{"compound": "La₃Au₂Ag₃", "space_group": "P6̄2m", "system": "neutral antisite gold on the silver sublattice (Au(Ag)), 24-atom supercell", "method": "r2SCAN meta-GGA", "density of states within about 0.4 eV of the Fermi energy [states/eV per atom]": 0.718}